Simulation summary

formula; symmetry; functional; result
calcium niobium tungsten oxide Ca₂NbWO₆; P2₁/c; r2SCAN+U; W-projected spin moment magnitude from a calculation with spin-orbit coupling 1.35 μ_B
Ca₂NiSbO₆; P1̄; r2SCAN+U; "Ni-projected spin moment magnitude from a calculation with spin-orbit coupling 1.09 μ_B; total ms (with SOC) 1.00 μB per formula unit"
intermetallic VPd₆Au₅; Cmmm; r²SCAN; V-projected spin moment magnitude from a calculation with spin-orbit coupling 1.72 μ_B
hafnium tin molybdenum oxide HfSnMoO₆; P4₂nm; r²SCAN; Mo-projected spin moment magnitude from a calculation with spin-orbit coupling 1.06 μ_B
manganese tin oxide MnSnO₄; I4̄m2; r2SCAN+U; "Mn-projected spin moment magnitude from a calculation with spin-orbit coupling 2.69 μ_B; total ms (with SOC) 3.01 μB per formula unit"
MnOAt₂; C2/m; r2SCAN+U+rVV10; "Mn-projected spin moment magnitude from a calculation with spin-orbit coupling 3.24 μ_B; total ms (with SOC) 4.07 μB per formula unit"
intermetallic MnAu₄Zn; C2/m; r²SCAN; Mn-projected spin moment magnitude from a calculation with spin-orbit coupling 4.14 μ_B
Y₂ScCBi; P4/mmm; r²SCAN; Sc-projected spin moment magnitude from a calculation with spin-orbit coupling 0.15 μ_B
RbCuPuCl5; C2/c; r2SCAN+rVV10; "Pu-projected spin moment magnitude from a calculation with spin-orbit coupling 4.57 μ_B; total ms (with SOC) 4.86 μB per formula unit"
aluminum chromium tantalum oxide AlCrTaO₆; P4₂nm; r2SCAN+U; "Cr-projected spin moment magnitude from a calculation with spin-orbit coupling 1.77 μ_B; total ms (with SOC) 2.00 μB per formula unit"
intermetallic TiTaIn₂; P4/mmm; r²SCAN; "Ti-projected spin moment magnitude from a calculation with spin-orbit coupling 0.78 μ_B; Ta-projected spin moment magnitude from a calculation with spin-orbit coupling 0.17 μ_B"
sodium bismuth plutonium sulfide Na₃BiPu₂S₆; C2/m; r²SCAN; Pu-projected spin moment magnitude from a calculation with spin-orbit coupling 4.56 μ_B
CeCu₂NpO₂S₂; P4mm; r²SCAN; "Ce-projected spin moment magnitude from a calculation with spin-orbit coupling 0.92 μ_B; Np-projected spin moment magnitude from a calculation with spin-orbit coupling 3.15 μ_B; total ms (with SOC) 4.86 μB per formula unit"
intermetallic Y₂CoPt; Amm2; r²SCAN; Co-projected spin moment magnitude from a calculation with spin-orbit coupling 1.65 μ_B
CuGeTeO6; C2/c; r2SCAN+U; Cu-projected spin moment magnitude from a calculation with spin-orbit coupling 0.77 μ_B
intermetallic Ti₆Pd₅Pt; Immm; r²SCAN; Ti-projected spin moment magnitude from a calculation with spin-orbit coupling 0.63 μ_B